Calculated properties

compound & case & theory & remark & log10 of the uptake rate on Ru(0001) over that on SiO2 (150 °C) & log10 of the uptake rate on Ru(0001) over that on SiO2 (250 °C) & log10 of the uptake rate on Ru(0001) over that on SiO2 (350 °C) \\
\hline
clean (0001) surface of ruthenium in comparison with amorphous SiO$_2$ bearing 4.1 OH per square nanometer & initial uptake of pentakis(dimethylamido)tantalum after the inhibitor bis(dimethylamino)dimethylsilane (100 Pa; a layer with a one-molecule gap in each cell wherever it stays), at 10 Pa precursor & transition-state theory on r2SCAN+rVV10 (no better than guessing on published processes) & this method missed its lab check on sticking probabilities; first steps on ideal surfaces, not a film's selectivity; one patch of a glass that a learned potential made; the slab has a lower form; this approach missed its lab check on selectivity; uptake on Ru(0001) may be too high; uptake on SiO2 may be too high & 1.2 & 0.4 & -0.4 \\